Relaxed structures from a DFT study of the aqueous cleavage of the Si-N bond of Si(NH2)F2-NHSiH3 (a cluster model of silicon nitride) by F⁻ with NH4⁺; 3 further explicit waters, its parts already together

They can include metastable forms and fragments. Learned potentials proposed many of the starting structures.

The reactants' complex (3 F, 16 H, 3 N, 3 O and 2 Si atoms, singlet), relaxed in B3LYP-D4 in a continuum of water:
27
pbc="F F F"
N -1.169 2.524 0.566
Si -0.007 1.65 1.433
F 1.416 2.209 0.903
F 0.087 1.999 3.007
N -0.195 -0.011 1.291
Si 0.19 -1.307 2.386
F -0.97 -1.109 -1.227
N 1.625 -1.398 -1.548
O 1.937 1.392 -2.008
O -0.815 1.367 -2.142
O -2.301 -2.984 0.027
H 0.57 -1.399 -1.431
H -2.155 2.323 0.734
H -0.543 -0.337 0.371
H 0.904 -2.378 1.65
H -1.026 -1.897 3.001
H 1.057 -0.773 3.463
H 1.917 -0.408 -1.713
H 0.952 1.459 -2.109
H 1.902 -1.982 -2.343
H 2.074 -1.756 -0.699
H 2.116 1.806 -1.149
H -0.941 0.421 -1.872
H -1.032 3.525 0.422
H -1.013 1.862 -1.318
H -1.819 -2.258 -0.449
H -2.764 -2.539 0.752

The products' complex (3 F, 16 H, 3 N, 3 O and 2 Si atoms, singlet), relaxed in B3LYP-D4 in a continuum of water:
27
pbc="F F F"
N 0.937 -1.453 -2.122
Si -0.526 -0.189 -1.711
F 0.616 0.664 -0.762
F -1.504 -1.177 -2.72
N -0.002 0.3 2.145
Si 1.711 0.584 2.099
F -0.014 0.691 -3.096
N -1.329 2.454 0.816
O 0.673 -3.054 0.818
O -0.926 -1.146 -0.3
O -1.813 0.957 -1.402
H -2.18 2.836 1.24
H -0.38 -0.264 1.371
H -0.368 -0.05 3.031
H 2.174 0.709 3.506
H 2.478 -0.509 1.445
H 2.031 1.853 1.4
H 0.622 -2.426 -2.091
H -1.558 1.934 -0.081
H 1.712 -1.369 -1.46
H -1.775 -1.597 -0.397
H -1.981 1.523 -2.168
H 1.518 -2.619 1.002
H 1.322 -1.291 -3.056
H 0.115 -2.344 0.411
H -0.681 3.222 0.616
H -0.87 1.763 1.469

An intermediate (3 F, 16 H, 3 N, 3 O and 2 Si atoms, singlet), relaxed in B3LYP-D4 in a continuum of water:
27
pbc="F F F"
N 0.754 -0.633 -1.545
Si 1.191 -0.12 0.062
F 0.162 0.998 0.716
F 0.15 -1.37 0.732
N 2.486 -0.691 1.046
Si 2.48 -2.021 2.146
F 2.152 1.166 -0.578
N -2.281 -0.433 1.677
O -3.254 1.105 -0.433
O 0.723 3.012 -2.142
O -1.316 1.032 -2.346
H 0.424 -1.591 -1.647
H 1.419 -0.418 -2.288
H 3.368 -0.189 0.959
H 3.845 -2.109 2.729
H 2.18 -3.324 1.497
H 1.519 -1.855 3.269
H -2.122 0.146 2.509
H -1.379 -0.849 1.374
H -2.665 0.166 0.9
H -2.95 -1.174 1.911
H -2.566 1.097 -1.148
H -3.353 2.038 -0.189
H 1.305 2.45 -1.595
H -0.053 2.435 -2.304
H -1.611 0.764 -3.23
H -0.61 0.368 -2.081

An intermediate (3 F, 16 H, 3 N, 3 O and 2 Si atoms, singlet), relaxed in B3LYP-D4 in a continuum of water:
27
pbc="F F F"
N 2.403 0.805 1.501
Si 1.392 -0.049 0.08
F 1.771 1.24 -0.954
F 2.843 -0.824 -0.399
N 0.505 -0.963 -1.395
Si -0.57 -2.351 -1.01
F 1.084 -1.38 1.108
N -1.694 -0.238 2.568
O -1.468 2.471 -0.809
O -1.103 0.899 -3.006
O -0.046 0.741 0.566
H 3.414 0.673 1.405
H -0.041 -0.264 -1.94
H 1.238 -1.276 -2.042
H -1.539 -1.936 0.02
H 0.261 -3.492 -0.584
H -1.288 -2.697 -2.26
H 2.231 1.814 1.526
H -1.377 -1.14 2.933
H 2.141 0.439 2.421
H -1.955 0.498 -3.233
H -0.896 1.854 -0.259
H -0.987 3.311 -0.839
H -1.784 0.387 3.372
H -1.304 1.535 -2.273
H -2.64 -0.387 2.208
H -0.592 0.33 1.294

An intermediate (3 F, 16 H, 3 N, 3 O and 2 Si atoms, singlet), relaxed in B3LYP-D4 in a continuum of water:
27
pbc="F F F"
N 1.891 -0.874 -1.099
Si 0.913 -1.704 0.355
F -0.309 -1.952 -0.724
F 2.044 -2.887 0.321
N 1.032 -0.298 1.316
Si 0.413 -0.08 2.925
F 0.052 -2.529 1.546
N -2.516 0.274 0.262
O 0.592 1.588 -1.925
O -1.02 -0.356 -3.105
O -0.988 2.514 0.045
H 1.473 0.022 -1.416
H 1.935 -1.486 -1.92
H 1.493 0.522 0.924
H 1.034 -1.008 3.904
H -1.058 -0.247 3.006
H 0.749 1.312 3.319
H -2.666 -0.031 1.226
H -2.066 -0.504 -0.226
H 2.862 -0.673 -0.839
H -0.912 -1.039 -2.424
H 0.998 2.318 -2.415
H 0.057 2.004 -1.194
H -3.441 0.391 -0.158
H -0.474 0.388 -2.766
H -0.527 2.647 0.887
H -1.561 1.688 0.176

An intermediate (3 F, 16 H, 3 N, 3 O and 2 Si atoms, singlet), relaxed in B3LYP-D4 in a continuum of water:
27
pbc="F F F"
N 2.491 0.706 1.589
Si 0.698 -0.007 1.116
F 1.121 0.418 -0.512
F 1.532 -1.499 0.909
N -0.876 -0.798 0.649
Si -1.053 -2.507 0.48
F 0.518 -0.305 2.8
N -1.512 0.412 -1.835
O -0.805 2.984 -0.841
O 0.996 -1.004 -2.806
O 0.023 1.602 1.288
H 2.912 0.187 2.364
H 2.445 1.688 1.875
H -1.666 -0.379 1.142
H -0.618 -3.333 1.642
H -0.328 -3.003 -0.719
H -2.501 -2.802 0.275
H -1.322 -0.096 -0.915
H -0.85 0.052 -2.537
H 3.143 0.654 0.803
H 1.149 -0.576 -1.938
H -1.341 1.426 -1.663
H -1.533 3.566 -0.577
H -2.474 0.26 -2.15
H 0.76 -1.918 -2.584
H -0.392 1.749 2.148
H -0.519 2.522 -0.003

An intermediate (3 F, 16 H, 3 N, 3 O and 2 Si atoms, singlet), relaxed in B3LYP-D4 in a continuum of water:
27
pbc="F F F"
N 2.515 0.621 1.643
Si 1.44 -0.052 0.133
F 1.783 1.41 -0.657
F 2.909 -0.748 -0.387
N 0.47 -0.695 -1.255
Si -0.001 -2.354 -1.38
F 1.065 -1.39 1.115
N -2.051 -0.54 1.623
O -1.211 2.854 -0.3
O -1.932 0.672 -1.713
O 0.022 0.804 0.949
H 3.265 1.24 1.322
H 0.852 -0.353 -2.14
H -1.079 0.175 -1.531
H -1.088 -2.675 -0.422
H 1.086 -3.351 -1.164
H -0.529 -2.581 -2.754
H 1.959 1.149 2.32
H -2.895 0.037 1.601
H 2.962 -0.146 2.154
H -2.002 0.705 -2.678
H -0.316 1.623 0.499
H -0.653 3.451 -0.82
H -2.205 -1.327 0.988
H -1.547 2.179 -0.945
H -1.975 -0.927 2.567
H -0.844 0.218 1.231
